SrCuAs [P6₃/mmc], electron transport
functional: r2SCAN+SOC
remark: The undoped crystal's own electrons and holes change the coefficient by 10 μV/K or more up to 10¹⁹ per cm³ at 300 K, up to 10²⁰ at 600 K and up to 10²⁰ at 900 K, and the second set's often at heavier doping and lower temperature too. Those values, of which some even have their sign reversed, hang on the gap, and on giving electrons and holes the same relaxation time. r2SCAN usually makes a gap too narrow. HSE06 gives these bands a gap of 0.49 eV
maximum power factor per unit relaxation time (PF/τ) at 300 K: 16 ×10¹⁰ W/(m K² s)
maximum power factor per unit relaxation time (PF/τ) at 600 K: 39 ×10¹⁰ W/(m K² s)
maximum power factor per unit relaxation time (PF/τ) at 900 K: 68 ×10¹⁰ W/(m K² s)

InAl2N3 [Cc], electrons
functional: HSE06+SOC
maximum power factor per unit relaxation time (PF/τ) at 300 K: 2.1 ×10¹⁰ W/(m K² s)
maximum power factor per unit relaxation time (PF/τ) at 600 K: 5.7 ×10¹⁰ W/(m K² s)
maximum power factor per unit relaxation time (PF/τ) at 900 K: 10 ×10¹⁰ W/(m K² s)

SrIn2P2 [R-3m], holes
functional: r2SCAN+SOC
remark: The undoped crystal's own electrons and holes change the coefficient by 10 μV/K or more up to 10¹⁸ per cm³ at 900 K, and the second set's often at heavier doping and lower temperature too. Those values hang on the gap, and on giving electrons and holes the same relaxation time. r2SCAN usually makes a gap too narrow. HSE06 gives these bands a gap of 0.95 eV
maximum power factor per unit relaxation time (PF/τ) at 300 K: 3.1 ×10¹⁰ W/(m K² s)
maximum power factor per unit relaxation time (PF/τ) at 600 K: 8.2 ×10¹⁰ W/(m K² s)
maximum power factor per unit relaxation time (PF/τ) at 900 K: 14 ×10¹⁰ W/(m K² s)

defect chalcopyrite cadmium gallium selenide, holes
functional: r2SCAN+SOC
maximum power factor divided by relaxation time at 300 K with a Seebeck coefficient magnitude of at least 100 μV/K: 11 ×10¹⁰ W/(m K² s)

β-gallium oxyhydroxide, holes
functional: r2SCAN+SOC
maximum power factor per unit relaxation time (PF/τ) at 300 K: 19 ×10¹⁰ W/(m K² s)
maximum power factor per unit relaxation time (PF/τ) at 600 K: 38 ×10¹⁰ W/(m K² s)
maximum power factor per unit relaxation time (PF/τ) at 900 K: 54 ×10¹⁰ W/(m K² s)

zinc selenide (ZnSe) [R3m], electron transport
functional: r2SCAN+SOC
maximum power factor per unit relaxation time (PF/τ) at 300 K: 1.4 ×10¹⁰ W/(m K² s)
maximum power factor per unit relaxation time (PF/τ) at 600 K: 3.9 ×10¹⁰ W/(m K² s)
maximum power factor per unit relaxation time (PF/τ) at 900 K: 7.1 ×10¹⁰ W/(m K² s)

Cs2ZrO3 [Cmcm], electrons
functional: r2SCAN+SOC
maximum power factor per unit relaxation time (PF/τ) at 300 K: 5.9 ×10¹⁰ W/(m K² s)
maximum power factor per unit relaxation time (PF/τ) at 600 K: 16 ×10¹⁰ W/(m K² s)
maximum power factor per unit relaxation time (PF/τ) at 900 K: 26 ×10¹⁰ W/(m K² s)

KNa3WO5 [C2/m], electrons
functional: r2SCAN+SOC
remark: The electrons are so heavy that they may hop rather than move in bands, which the calculation assumes
maximum power factor per unit relaxation time (PF/τ) at 300 K: 10 ×10¹⁰ W/(m K² s)
maximum power factor per unit relaxation time (PF/τ) at 600 K: 11 ×10¹⁰ W/(m K² s)
maximum power factor per unit relaxation time (PF/τ) at 900 K: 11 ×10¹⁰ W/(m K² s)

BaAgAlF₆ [P312], electron transport
functional: HSE06+SOC
maximum power factor per unit relaxation time (PF/τ) at 300 K: 3.3 ×10¹⁰ W/(m K² s)
maximum power factor per unit relaxation time (PF/τ) at 600 K: 9.0 ×10¹⁰ W/(m K² s)
maximum power factor per unit relaxation time (PF/τ) at 900 K: 16 ×10¹⁰ W/(m K² s)

La₂Ru₃Ge₅ [Ibam], holes
functional: r2SCAN+SOC
remark: The undoped crystal's own electrons and holes change the coefficient by 10 μV/K or more up to 10²¹ per cm³ at 300 K, up to 10²¹ at 600 K and up to 10²¹ at 900 K, and the second set's often at heavier doping and lower temperature too. Those values hang on the overlap, and on giving electrons and holes the same relaxation time. HSE06 gives these bands no gap
maximum power factor per unit relaxation time (PF/τ) at 300 K: 5.1 ×10¹⁰ W/(m K² s)
maximum power factor per unit relaxation time (PF/τ) at 600 K: 3.0 ×10¹⁰ W/(m K² s)
maximum power factor per unit relaxation time (PF/τ) at 900 K: 0.96 ×10¹⁰ W/(m K² s)

GaAl3P4 [P-43m], holes
functional: r2SCAN+SOC
maximum power factor per unit relaxation time (PF/τ) at 300 K: 20 ×10¹⁰ W/(m K² s)
maximum power factor per unit relaxation time (PF/τ) at 600 K: 55 ×10¹⁰ W/(m K² s)
maximum power factor per unit relaxation time (PF/τ) at 900 K: 98 ×10¹⁰ W/(m K² s)

rock-salt SnSe [Fm-3m], electrons
functional: HSE06+SOC
maximum power factor divided by relaxation time at 900 K with a Seebeck coefficient magnitude of at least 100 μV/K: 75 ×10¹⁰ W/(m K² s)

In₇Te₁₀ [R32], electron transport
functional: HSE06 hybrid DFT
maximum power factor per unit relaxation time (PF/τ) at 300 K: 14 ×10¹⁰ W/(m K² s)
maximum power factor per unit relaxation time (PF/τ) at 600 K: 18 ×10¹⁰ W/(m K² s)
maximum power factor per unit relaxation time (PF/τ) at 900 K: 19 ×10¹⁰ W/(m K² s)

BiInS [C2/m], electron transport
functional: HSE06+SOC
maximum power factor divided by relaxation time at 600 K with a Seebeck coefficient magnitude of at least 100 μV/K: 8.9 ×10¹⁰ W/(m K² s)
maximum power factor divided by relaxation time at 900 K with a Seebeck coefficient magnitude of at least 100 μV/K: 16 ×10¹⁰ W/(m K² s)

SrAg₂O₂ [I4₁/amd], electron transport
functional: HSE06+SOC
maximum power factor per unit relaxation time (PF/τ) at 300 K: 6.0 ×10¹⁰ W/(m K² s)
maximum power factor per unit relaxation time (PF/τ) at 600 K: 15 ×10¹⁰ W/(m K² s)
maximum power factor per unit relaxation time (PF/τ) at 900 K: 26 ×10¹⁰ W/(m K² s)

Rb₂Si₄O₉ [P6₃/m], electron transport
functional: r2SCAN+SOC
maximum power factor per unit relaxation time (PF/τ) at 300 K: 2.8 ×10¹⁰ W/(m K² s)
maximum power factor per unit relaxation time (PF/τ) at 600 K: 7.6 ×10¹⁰ W/(m K² s)
maximum power factor per unit relaxation time (PF/τ) at 900 K: 14 ×10¹⁰ W/(m K² s)